First-principles data

r2SCAN run on thortveitite-type magnesium pyroarsenate, +2% [010] uniaxial strain finished: electron effective mass m* = 0.41 m_0